Calculated properties

Formula & Space group & Functional & Remark & Enthalpy of formation [eV atom⁻¹] & lab value \\
\hline
Al6NbTi & C2/m & r2SCAN meta-GGA & - & -0.46 & - \\
CoF6Ga & R-3 & DFT (PBEsol) & - & -2.14 & - \\
NbS2 & Pa-3 & optPBE-vdW & - & -0.81 & NbS2 (phase not stated): formation enthalpy -356 kJ/mol (298.15 K) \\
Cr3Fe & P63/mmc & PET-OMat-S (machine-learned potential) & - & 0.30 & - \\
Ag3Al4Cu6Rh3 & Cm & MACE-MPA-0 (machine-learned potential) & - & -0.26 & - \\
Al3Cd2 & P-3m1 & HSE06 hybrid DFT & - & 0.33 & - \\
Mg4Bi2O & I4/mmm & DFT (PBEsol) & - & -0.91 & - \\
SiTe4Zn2 & I-42m & HSE06 hybrid DFT & - & -0.38 & - \\
HfSe2Te2Ti & Cm & MS-PBEl & doubtful: it includes the strain energy of another functional's geometry & -0.99 & - \\
AgCo2CuNi12 & Cmmm & r2SCAN meta-GGA & - & 0.09 & - \\
stannite Cu2GeS4Zn & I-42m & r2SCAN meta-GGA & - & -0.57 & - \\
Ir7Sb & Fm-3m & SevenNet-0 (machine-learned potential) & - & 0.12 & - \\